DFT results

Ba2TbNbO6 [I4/m], (110) surface, ending in O over 2 Ba, from the bulk band edges / r2SCAN (remark: 4f levels left out) / electron affinity: 0.6 eV